Computed values

Hf<sub>4</sub>ZrN<sub>5</sub> (I4/m) by r2SCAN meta-GGA -> least plasma energy over polarisations 7.62 eV, ratio of the second-greatest to the greatest of the three principal plasma energies 0.86, share of sunlight that a flat surface absorbs 9 %, transmittance of daylight through a film 10 nm thick 60 %, plasmonic quality −ε1/ε2 at 633 nm 8.96, reflectance at 633 nm 95 %
Zr<sub>2</sub>CO (C2/c) by r2SCAN meta-GGA -> bulk modulus 212 GPa